Computed values

CaCu4P2 (R-3m, rhombohedral) (+1% (0001) biaxial strain) was studied in PBEsol, where its DOS within ~0.2 eV of E_F equals 0.201 states/eV per atom, its E_strain equals 2.345 meV/atom and its average in-plane stress (σ_xx + σ_yy)/2 (tensile > 0) equals 2.560 GPa. Ni5SiP (P4/mmm, tetragonal) was studied in HSE06, where its DOS within ~0.2 eV of E_F equals 0.395 states/eV per atom. Zn2Sn (Fm-3m, cubic) was studied in PBEsol, where its DOS within ~0.2 eV of E_F equals 0.268 states/eV per atom, its average Fermi velocity equals 11.30 10⁵ m/s, its elastic constant C11 equals 56.79 GPa, its elastic constant C12 equals 58.57 GPa and its elastic constant C44 equals 2.86 GPa. Co2FeZn (P4/mmm, tetragonal) was studied in r²SCAN, where its DOS within ~0.2 eV of E_F equals 0.478 states/eV per atom, its average Fermi velocity equals 4.050 10⁵ m/s, its spin polarisation of the electronic states near the Fermi level equals -46.23 % and its largest on-site spin moment equals 3.034 μ_B. Within PBEsol+SOC, A15 Fe is found to have a DOS within ~0.2 eV of E_F of 1.165 states/eV per atom and a largest absolute orbital contribution to an atom's magnetic moment of 0.052 μ_B. Within PBEsol, Hf3Ga5 (Pmmm) is found to have a DOS within ~0.2 eV of E_F of 0.465 states/eV per atom, a shear modulus (VRH average) of 66.36 GPa, a polycrystalline Young's modulus (Hill) of 167.2 GPa, a Hill-averaged Poisson ratio of 0.260, an isotropic aggregate V_P of 4.378 km s⁻¹ and a speed of sound (shear waves, polycrystal) of 2.494 km s⁻¹. L12 TiPd3 (Pm-3m, cubic) (uniaxial strain ε = -1.5% along [111]) was studied in PBEsol (remark: doubtful: the average over energy may be far from the value at the Fermi level itself, and can even change the other way), where its DOS within ~0.2 eV of E_F equals 0.543 states/eV per atom and its average Fermi velocity equals 2.118 10⁵ m/s. Within r2SCAN+SOC, NbAuLi (Cmme) is found to have a DOS within ~0.2 eV of E_F of 0.453 states/eV per atom. Within r²SCAN, D022 VPd3 (I4/mmm) is found to have a DOS within ~0.2 eV of E_F of 0.812 states/eV per atom, an average Fermi velocity of 3.342 10⁵ m/s, a spin polarisation of the electronic states near the Fermi level of 42.40 % and a largest on-site spin moment of 1.472 μ_B. Within HSE06, NbAl (P2_1/m, monoclinic) (at the lattice parameters of VAl) is found to have a DOS within ~0.2 eV of E_F of 0.376 states/eV per atom and an average Fermi velocity of 5.710 10⁵ m/s. Within HSE06, Ti2Ta5Hf (I4/mmm, tetragonal) is found to have a DOS within ~0.2 eV of E_F of 1.467 states/eV per atom. YAg2Ga2 (I4/mmm, tetragonal) was studied in mBEEF, where its DOS within ~0.2 eV of E_F equals 0.447 states/eV per atom. WRuAl (P3_112, trigonal) (at the lattice parameters of WCuAl) was studied in PBEsol, where its DOS within ~0.2 eV of E_F equals 0.685 states/eV per atom. Sc3PdAg2 (P4/mmm, tetragonal) was studied in LDA, where its DOS within ~0.2 eV of E_F equals 0.863 states/eV per atom. Pd2PtSn (P4/mmm) (-4.5% biaxial strain in the (001) plane, other dimensions held) was studied in rVV10 (remark: doubtful: the average over energy may be far from the value at the Fermi level itself, and can even change the other way), where its DOS within ~0.2 eV of E_F equals 0.294 states/eV per atom. Within r²SCAN, WPt3 (P4/mmm) is found to have a DOS within ~0.2 eV of E_F of 0.653 states/eV per atom, an average Fermi velocity of 6.117 10⁵ m/s, a shear modulus (VRH average) of 104.3 GPa, a polycrystalline Young's modulus (Hill) of 278.6 GPa, an elastic constant C11 of 488.9 GPa and an elastic constant C12 of 140.8 GPa.